{"formula": "gas-phase reaction Ge(dmamp)2 + HF → GeF(dmamp) + Hdmamp", "case": "dmamp: 1-dimethylamino-2-methyl-2-propoxo", "xc": "r²SCAN-D4//PBE0-D3(BJ)", "remark": "not checked against measurements", "reaction enthalpy at 298 K [kJ/mol]": -36.2}
{"formula": "gas-phase reaction Al(C2H5)2(hfac) → AlH(C2H5)(hfac) + C2H4", "case": "hfac: hexafluoroacetylacetonate", "xc": "r²SCAN+rVV10//PBE0-D3(BJ)", "remark": "not checked against measurements", "reaction enthalpy at 298 K [kJ/mol]": 132.5}
{"formula": "gas-phase reaction Al(C2H5)2Br → AlH(C2H5)Br + C2H4", "xc": "r²SCAN-D4//PBE0-D3(BJ)", "remark": "the same calculation in ωB97M-V missed its lab check", "reaction enthalpy at 298 K [kJ/mol]": 131.6}
{"formula": "the gas-phase abstraction MoOCl4 + H → MoOCl3 + HCl", "xc": "PBE0-D3(BJ)//ωB97X-D3(BJ)", "remark": "the same calculation in ωB97M-V missed its lab check on transition metals' reaction enthalpies", "reaction enthalpy at 298 K [kJ/mol]": -221.4}
{"formula": "reaction of NbBr5 with Si2H6 to form Nb(SiH3)Br4 and SiH3Br in the gas phase", "xc": "CCSD(T)//ωB97X-D3(BJ)", "remark": "not checked against measurements", "reaction enthalpy at 298 K [kJ/mol]": 1.0}
{"formula": "gas-phase reaction RhCp(CO)2 + H2 → RhH(CO)2 + CpH", "xc": "ωB97M(2)//PBE0-D3(BJ)", "remark": "not checked against measurements", "reaction enthalpy at 298 K [kJ/mol]": 206.4}
{"formula": "reaction of TaCl5 with SiH4 to form Ta(SiH3)Cl4 and HCl in the gas phase", "xc": "r²SCAN-D4//ωB97X-D3(BJ)", "remark": "not checked against measurements", "reaction enthalpy at 298 K [kJ/mol]": 127.5}
{"formula": "the gas-phase reaction CH3CHCHN(CH3)CH3 → HN(CH3)2 + CH3CCH", "xc": "rev-vdW-DF2//PBE0-D3(BJ)", "remark": "not checked against measurements", "reaction enthalpy at 298 K [kJ/mol]": 156.3}
{"formula": "H + MoCl4 → HCl + MoCl3 (abstraction, gas phase)", "xc": "r²SCAN-D4//ωB97X-D3(BJ)", "remark": "the same calculation in ωB97M-V missed its lab check on transition metals' reaction enthalpies", "reaction enthalpy at 298 K [kJ/mol]": -75.2}
{"formula": "the gas-phase reaction SnCl3(NHMe) → SnHCl3 + HN=CH2", "xc": "ωB97M(2)//PBE0-D3(BJ)", "remark": "not checked against measurements", "reaction enthalpy at 298 K [kJ/mol]": 113.0}
{"formula": "gas-phase reaction between MoOCl4 and HI yielding the addition product Mo(OH)Cl4I", "xc": "CCSD(T)//ωB97X-D3(BJ)", "remark": "not checked against measurements", "reaction enthalpy at 298 K [kJ/mol]": 84.5}
{"formula": "the gas-phase protolysis Ni(CH2CHCH2)2 + CH3OH → Ni(CH2CHCH2)(CH3O) + CH3CHCH2", "xc": "CCSD(T)//ωB97X-D3(BJ)", "remark": "the same calculation in ωB97M-V missed its lab check on transition metals' reaction enthalpies; a large T1 diagnostic", "reaction enthalpy at 298 K [kJ/mol]": 63.1}
{"formula": "gas-phase ligand-exchange reaction Al(C2H5)3 + BH3 → AlH(C2H5)2 + BH2CH2CH3", "xc": "PBE0-D3(BJ)//ωB97X-D3(BJ)", "remark": "not checked against measurements", "reaction enthalpy at 298 K [kJ/mol]": -23.8}
{"formula": "gas-phase reaction Mo(NEt2)6 + H2O → Mo(NEt2)5(OH) + HNEt2", "xc": "ωB97M-V//PBE0-D3(BJ)", "remark": "not checked against measurements; a species has a lower, rearranged form", "reaction enthalpy at 298 K [kJ/mol]": -65.6, "Gibbs energy of reaction at 298 K and 1 bar [kJ/mol]": -86, "Gibbs energy of reaction at 500 K and 1 bar [kJ/mol]": -99, "Gibbs energy of reaction at 700 K and 1 bar [kJ/mol]": -111}
{"formula": "gas-phase reaction Mg(EtCp)2 + NH3 → Mg(EtCp)(NH2) + EtCpH", "xc": "r²SCAN-D4//PBE0-D3(BJ)", "remark": "not checked against measurements", "reaction enthalpy at 298 K [kJ/mol]": 99.4}
{"formula": "the gas-phase protolysis ScCp3 + HI → ScCp2I + CpH", "xc": "PW6B95-D3(BJ)//ωB97X-D3(BJ)", "remark": "the same calculation in ωB97M-V missed its lab check on transition metals' reaction enthalpies", "reaction enthalpy at 298 K [kJ/mol]": -84.1}
{"formula": "the gas-phase oxidative addition Ir(EtCp) + NH3 → IrH(EtCp)(NH2)", "xc": "PW6B95-D3(BJ)//ωB97X-D3(BJ)", "remark": "the same calculation in ωB97M-V missed its lab check on transition metals' reaction enthalpies; strong spin-orbit coupling is left out", "reaction enthalpy at 298 K [kJ/mol]": -293.9}
{"formula": "gas-phase oxidative addition MoCp(CO)(NO) + HI → MoHCpI(CO)(NO)", "xc": "ωB97M-V//ωB97X-D3(BJ) (ωB97X-V for some structures)", "remark": "this method missed its lab check on transition metals' reaction enthalpies", "reaction enthalpy at 298 K [kJ/mol]": -190.9, "Gibbs energy of reaction at 100 °C and 1 bar [kJ/mol]": -133.0, "Gibbs energy of reaction at 200 °C and 1 bar [kJ/mol]": -117.1, "Gibbs energy of reaction at 300 °C and 1 bar [kJ/mol]": -101.2, "Gibbs energy of reaction at 400 °C and 1 bar [kJ/mol]": -85.3}
{"formula": "gas-phase abstraction Ti(N(CH3)2)4 + OH → Ti(CH3NCH2)(N(CH3)2)3 + H2O", "xc": "PW6B95-D3(BJ)//ωB97X-D3(BJ)", "remark": "the same calculation in ωB97M-V missed its lab check on transition metals' reaction enthalpies", "reaction enthalpy at 298 K [kJ/mol]": -129.3}
{"formula": "gas-phase reaction Rh(CH2CHCH2)3 → Rh(CH2CHCH2)2 + CH2CHCH2", "xc": "optB88-vdW//PBE0-D3(BJ)", "remark": "not checked against measurements", "reaction enthalpy at 298 K [kJ/mol]": 225.0}
{"formula": "gas-phase reaction Al(N(CH3)2)2(CH3) → Al(N(CH3)2)2 + CH3", "xc": "rev-vdW-DF2//PBE0-D3(BJ)", "remark": "not checked against measurements", "reaction enthalpy at 298 K [kJ/mol]": 333.4}
{"formula": "gas-phase reaction Al(CH3CH(CH2)CH3)2Cl → Al(CH3CH(CH2)CH3)2 + Cl", "xc": "r²SCAN+rVV10//PBE0-D3(BJ)", "remark": "not checked against measurements", "reaction enthalpy at 298 K [kJ/mol]": 508.3}
{"formula": "gas-phase ligand exchange Ru(dmpd)2 + AlH3 → RuH(dmpd) + AlH2(dmpd)", "case": "dmpd: 2,4-dimethylpentadienyl", "xc": "r²SCAN-D4//ωB97X-D3(BJ)", "remark": "not checked against measurements", "reaction enthalpy at 298 K [kJ/mol]": 165.7}
{"formula": "gas-phase reaction Al(MeCp)Cl2 → AlHCl2 + cyclo[C(CH2)CHCHCHCH]", "xc": "ωB97M(2)//PBE0-D3(BJ)", "remark": "not checked against measurements", "reaction enthalpy at 298 K [kJ/mol]": 204.5}